Calculated properties

HfVInN [P-3m1, trigonal] by DFT (PBEsol) => calculated band gap 0.0 eV
Ni5Pd [R32, rhombohedral] by AM05 (remark: doubtful: it includes the strain energy of another functional's geometry) => formation energy 0.1 eV per atom
NaMgBN2 [I-4m2, tetragonal] by SevenNet-0 (machine-learned potential) => shear modulus (Hill average) 11.14 GPa, Young's modulus (Hill average) 31.81 GPa, elastic constant C11 78.92 GPa, elastic constant C12 75.55 GPa, elastic constant C13 57.77 GPa, elastic constant C33 120.1 GPa
Ru2NiAl3 [P-3m1], +4.5% biaxial strain in the (0001) plane, other dimensions held by SevenNet-0 (machine-learned potential) (remark: without LO-TO splitting) => highest zone-center phonon 254 cm⁻¹
LaAuSi [Pmmm, orthorhombic] by r2SCAN meta-GGA => formation energy -0.9 eV per atom
Mg4NbVAs6 [Cm] by DFT (PBEsol) (remark: doubtful: it relaxed to a cell whose proportions differ from the given one's by over 8%) => calculated band gap 0.0 eV
CaY2S3O [Cm, monoclinic] by r2SCAN+D3(BJ)-ATM => mean electronic relative permittivity 4.721, long-wavelength refractive index (mean over directions) 2.173
RbTaSCl4 [C2] by r2SCAN meta-GGA (remark: without LO-TO splitting) => highest zone-center phonon 500 cm⁻¹
ZnHgGe2O6 [R3, rhombohedral] by DFT (PBEsol) => volume 10 Å³ per atom
MnCdTe2 [P-4m2, tetragonal] by r2SCAN meta-GGA => highest zone-centre vibration of the computed cell 184.5 cm⁻¹, largest spin moment on one atom 4.572 μB, energy of mixing from CdTe and MnTe in the F-43m structure -10.79 meV/atom
Ba3SnS4 [Pmm2, orthorhombic], at 6 GPa by DFT-LDA => volume 25 Å³ per atom
LaAuSe2 [Pnnm, orthorhombic], ε_biax = -4.5% in the (010) plane, all other strains zero by r2SCAN meta-GGA => energy relative to the unstrained cell 35.90 meV/atom, mean in-plane stress, positive in tension -4.902 GPa
In2Al2Te3S3 [Cm] by BEEF-vdW => electron effective mass 0.73 electron masses
ThCr2Si2-type LaNi2As2, under biaxial strain of -1.5% in the (001) plane by DFT (PBEsol) => calculated band gap 0.0 eV
Fr6H2BrCl3 [Cm] by DFT (PBEsol) => lowest optical phonon at the zone centre (negative if imaginary) 21.37 cm⁻¹, mean electronic relative permittivity 2.898, long-wavelength refractive index (mean over directions) 1.702
Zn2AsBr [I-42d, tetragonal] by optPBE-vdW (remark: without LO-TO splitting) => highest zone-center phonon 281 cm⁻¹
CdRhNiSn [F-43m, cubic] by HISS => bulk modulus 162 GPa
CdZn2S3 [I-4m2] by DFT-LDA => volume 20 Å³ per atom
Ba3Bi2Se6 [R-3m] by LAK => hole mass (harmonic mean over directions) 0.623 m_e
Ba2IrZnN [P4/mmm, tetragonal], -1% [110] uniaxial strain by rev-vdW-DF2 => density of states within about 0.2 eV of the Fermi level 0.481 states/eV per atom, energy relative to the unstrained cell 0.243 meV/atom, uniaxial stress, positive in tension -0.296 GPa
Ca3Zn3S4Te2 [P3m1, trigonal] by DFT (PBEsol) (remark: without LO-TO splitting) => highest zone-center phonon 347 cm⁻¹
TiCoAl [I4mm, tetragonal], -0.5% [001] uniaxial strain by r2SCAN meta-GGA => resistivity from phonons at 300 K (in the basal plane) 56.97 μΩ cm, resistivity from phonons at 300 K (along c) 39.55 μΩ cm, electron-phonon coupling constant λ 0.601, electrons' mean free path at 300 K 3.357 nm
Na2SrS2 [P-3m1, trigonal] by r2SCAN meta-GGA => density 2.666 g/cm³, mean distance to the nearest neighbour 2.814 Å, lattice constant a 4.431 Å, lattice constant c 7.242 Å, mean distance from the Sr site to its 6 nearest neighbours 3.067 Å
SrAgZnGa [R3m, rhombohedral] by DFT (PBEsol) => resistivity times mean free path, ρλ (in the basal plane) 11.62 10⁻¹⁶ Ω m², Poisson's ratio (Hill average) 0.299, longitudinal speed of sound in a polycrystal 3.578 km/s, transverse speed of sound in a polycrystal 1.916 km/s, elastic Debye temperature 223.7 K
Pb2SBr2 [R-3m] by rVV10 (remark: without LO-TO splitting) => highest zone-center phonon 206 cm⁻¹
SrGaN [P4/nmm], -3% uniaxial strain along [100] by MACE-MPA-0 (machine-learned potential) => volume 19 Å³ per atom
Ga5AlN6 [Cmmm, orthorhombic] by DFT (PBEsol) (remark: without LO-TO splitting) => highest zone-center phonon 626 cm⁻¹
Sr2FeO3 [Immm, orthorhombic] by optB86b-vdW => magnetic moment 0.4 μB per atom
BaPtSi3 [I4mm] by optPBE-vdW => density of states within about 0.2 eV of the Fermi level 0.348 states/eV per atom
A15 triniobium tin [Pm-3n, cubic], -0.8% [001] uniaxial strain by MACE-MPA-0 (machine-learned potential) => energy relative to the unstrained cell 0.696 meV/atom, uniaxial stress, positive in tension -1.492 GPa
Pd2CuIn [P4/mmm, tetragonal] by DFT-LDA => volume 15 Å³ per atom
La3YSe8 [Cm] by DFT (PBEsol) (remark: doubtful: the cell and its end members may not have kept one structure) => energy of mixing from LaSe2 and YSe2 in the C2/m structure 19.89 meV/atom